Simulation summary

Formula; Case; Method; Remark; log₁₀[P/(mol m⁻¹ s⁻¹ Pa⁻¹)] for the dilute gas at 200 °C, 5-cell median; log₁₀[P/(mol m⁻¹ s⁻¹ Pa⁻¹)] for the dilute gas at 400 °C, 5-cell median; log₁₀[P/(mol m⁻¹ s⁻¹ Pa⁻¹)] for the dilute gas at 900 °C, 5-cell median
SiO2 in a low-density amorphous state; one H2O molecule; transition-state theory on rev-vdW-DF2 on r2SCAN+rVV10 geometries; "not checked against measurements; the glass is a bond-switching model; uncertain by an order of magnitude or more; a real film may be far more permeable; in some cells what the saddle joins is unconfirmed, or a lower path may be missing, or the top is approximate, as no saddle converged, or one of the path's saddles is unconfirmed, so the barrier may be too low"; -12.6; -12.9; -13.1